formula; space group; case; theory; remark; result
tetragonal In3N2P; I-4m2; -; PET-OMAD-S (machine-learned potential); -; V/N 18.4 Å^3/atom
Ta4WRu; P4/mmm; -; r²SCAN; -; V/N 16.8 Å^3/atom
rhombohedral ordered Mg0.5Cd0.25Zn0.25O; R3m; +3% uniaxial strain along [0001], other dimensions held; PBEsol; -; "mean nearest-neighbour distance 2.170 Å; shortest O–X distance (X in the first shell) 2.130 Å; distance from oxygen to the furthest atom in its first coordination sphere 2.354 Å"
Ba2SrCaBi2Br2; R3m; -; PET-MAD-S 1.6 (machine-learned potential); -; V/N 41.1 Å^3/atom
hexagonal RbY2InS4; P-6m2; +2% biaxial strain in the (11-20) plane; PBEsol; -; static k value 19.0
hexagonal ScPdGa; P-6m2; -; PBEsol; -; V/N 16.9 Å^3/atom
tetragonal YZn3Al4; P4/mmm; -; LDA; -; heat of formation -0.26 eV atom⁻¹
trigonal Co2SnGe2; P-3m1; -; r²SCAN; -; density of states N(E) averaged over approximately E_F ± 0.2 eV 0.500 states/eV per atom
Mg2SiO4; P-3m1; +2.4% uniaxial strain along [11-20]; rigid-ion Morse (force field); -; "strain-induced change in total energy 1.835 meV/atom; longitudinal stress in uniaxial tension (+) or compression (−) 2.213 GPa"
ZrTiAg; I4mm; +2% uniaxial strain along [100], other dimensions held; HSE06; without LO-TO splitting; highest-frequency Γ mode without LO–TO splitting 254 cm⁻¹
La2CoSn; R3m; -; vdW-DF3-opt1; -; V/N 24.6 Å^3/atom
Au5GeSb; P4/mmm; -; LDA; -; heat of formation 0.04 eV atom⁻¹